reaction Ru(EtCp)2* → Ru(EtCp)* + (EtCp)* on Al-terminated RuAl(100) precovered with 13.6 H per nm², slab area 1.61 × 10⁻¹⁴ cm² per cell
functional: RPBE//rev-vdW-DF2
remark: any barrier to entering the layer is left out; DFT didn't follow the whole path
transition-state energy relative to the gas-phase reactant: 1.58 eV

H2O* → OH* + H* on Ru(0001) at a MeCp precoverage of 1.9 nm⁻², slab area 1.59 × 10⁻¹⁴ cm² per cell
functional: optB88-vdW//rev-vdW-DF2
remark: the same calculation in rev-vdW-DF2 missed its lab check on clean surfaces' barriers; any barrier to entering the layer is left out
transition-state energy relative to the gas-phase reactant: 0.14 eV

the reaction H2O2* → OOH* + H* on Mo(110) precovered with 12.5 CO per nm², 1.12 nm² cell
functional: rev-vdW-DF2
remark: this method missed its lab check on clean surfaces' barriers; the barrier may be far too high, as the path may not begin at the reactant's lowest pose; any barrier to entering the layer is left out; only an estimate, as no saddle converged; a reactant or product has no intact minimum
transition-state energy relative to the gas-phase reactant: 0.04 eV

reaction Ir(MeCp)(chd)* → Ir(cyclo[C(CH2)CHCHCHCH])(chd)* + H* on Ir(211) precovered with 7.7 O per nm², 1.82 nm² cell, chd: 1,3-cyclohexadiene
functional: rev-vdW-DF2
remark: this method missed its lab check on clean surfaces' barriers
transition-state energy relative to the gas-phase reactant: -1.15 eV

the reaction NH3* → NH2* + H* on Rh(111) precovered with 11.9 F per nm², 1.01 nm² cell
functional: r2SCAN+rVV10//rev-vdW-DF2
remark: the same calculation in rev-vdW-DF2 missed its lab check on clean surfaces' barriers; any barrier to entering the layer is left out; the slab's lower magnetic state isn't used
transition-state energy relative to the gas-phase reactant: 0.09 eV

dissociation of adsorbed SiH3Cl into SiH2Cl* and H* on Si-terminated CoSi2(111) bearing 6.3 CH2CHCH2 per nm², slab area 1.12 × 10⁻¹⁴ cm² per cell
functional: rev-vdW-DF2
remark: this method missed its lab check on clean surfaces' barriers; the barrier may be too high, as the path starts above the reactants' lowest state; the surface itself rearranges; the layer rearranges into a higher form than its reference, and a lower one may exist; the search may have missed a lower arrangement of the layer; a lower path may have been missed; DFT didn't follow the whole path
transition-state energy relative to the gas-phase reactant: 1.77 eV

the reaction Si3H8* → SiH3SiH2* + SiH3* on Si-terminated NbSi2(10-12) precovered with 6.5 Br per nm², 1.53 nm² cell
functional: optB88-vdW//rev-vdW-DF2
remark: the same calculation in rev-vdW-DF2 missed its lab check on clean surfaces' barriers; the surface itself rearranges; the layer rearranges into a higher form than its reference, and a lower one may exist; only an estimate, as no saddle converged
transition-state energy relative to the gas-phase reactant: 1.95 eV

reaction CoCp2* → Co(cyclo[CCHCHCHCH])(Cp)* + H* on Co/Si-terminated CoSi(100) precovered with 1.9 (Cp) per nm², slab area 1.56 × 10⁻¹⁴ cm² per cell
functional: optB88-vdW//rev-vdW-DF2
remark: the same calculation in rev-vdW-DF2 missed its lab check on clean surfaces' barriers; any barrier to entering the layer is left out
transition-state energy relative to the gas-phase reactant: -1.22 eV